Calculated properties

crystal & symmetry & system & functional & remark & result \\
\hline
CaCuAs(11$\bar{2}$0) & P$\bar{6}$m2, No. 187 & t$_{film}$ = 4.1 Å & LDA & - & calculated VBM–CBM gap 0.2 eV \\
MoP$_{2}$ (molybdenum diphosphide) & Cmc2$_{1}$, No. 36 & (100) surface, t$_{film}$ = 7.8 Å & r2SCAN+rVV10 & - & γ$_{surf}$ 2.7 J m-2 \\
RbAlSbH(11$\bar{2}$0) & R3m, No. 160 & t$_{film}$ = 17.5 Å & HSE & - & calculated minimum vertical band gap 2.043 eV \\
Ta2WCN2 & P1 & O substituting for N (site 2 of 2), 1 in 12 & HSE & - & average DOS within approximately ±0.4 eV of the Fermi level 0.148 states/eV per atom \\
SrBiO3 & - & (11-20) film, about 12 Å thick (on the ordered crystal's own axes), with S for the outermost O & GGA-PBEsol & - & average nearest-neighbour interatomic distance 2.222 Å; z$_{max}$ − z$_{min}$ of the atomic positions 12.39 Å; separation between a replacement atom and the closest atom in the rest of the thin film 2.423 Å \\
Ba$_{2}$PI & R$\bar{3}$m, No. 166 & neutral missing barium atom, 28-site supercell, all Δμ = 0 relative to the elemental phases & HSE & doubtful: it includes the strain energy of another functional's geometry & E$_{f}$ 4.8 eV \\
Mo$_{2}$RuAl$_{5}$ & P4/mmm, No. 123 & substitutional silver impurity at the ruthenium site, 1 out of 4 & r²SCAN & - & substitution energy 0.4 eV \\
NaRuPb2O6 & P21/c & (001) surface, 4.0 Å film & HSE & - & total magnetic moment per atom 0.1 μ_B/atom \\
Sr2AgPdNi8 & P-6m2 & - & r²SCAN & doubtful & total magnetic moment per atom 0.4 μ_B/atom \\
V$_{2}$Ni$_{13}$ & P$\bar{1}$, No. 2 & - & HSE & - & calculated VBM–CBM gap 0.0 eV \\
SrLa$_{3}$Ti$_{4}$O$_{12}$ & Pmm2, No. 25 & substitutional fluorine impurity at the oxygen site (site 2 of 6), 1 out of 24 & r²SCAN & - & substitution energy 1.0 eV \\
ordered W$_{0.5}$Mo$_{0.5}$Si$_{0.5}$Ge$_{1.5}$ & Amm2, No. 38 & - & GGA-PBEsol & - & average DOS within approximately ±0.4 eV of the Fermi level 0.226 states/eV per atom \\
HfNbCN & P3m1, No. 156 & neutral missing hafnium atom (next to 6 N), 32-atom host supercell & GGA-PBEsol & - & average DOS within approximately ±0.4 eV of the Fermi level 0.315 states/eV per atom \\
ordered Cd$_{0.375}$Hg$_{0.625}$Te & Cm, No. 8 & substitutional bismuth impurity at the tellurium site (site 6 of 8), 1 out of 16 & HSE & - & calculated gap between the highest occupied and lowest unoccupied levels 0.000 eV \\
SrBeSbH(11$\bar{2}$0) & P3m1, No. 156 & t$_{film}$ = 16.8 Å & GGA-PBEsol & - & VBM depth below vacuum 4.3 eV \\
ScBi$_{2}$S$_{4}$Br & C2/m, No. 12 & - & HSE & - & calculated maximum gap around the Fermi energy 2.586 eV; calculated gap between the highest occupied and lowest unoccupied levels 2.586 eV \\